{"formula": "potassium lithium antimonide KLi2Sb", "sg": "Fm-3m", "xc": "HSE06", "magnetic moment per atom [μB per atom]": 0.0}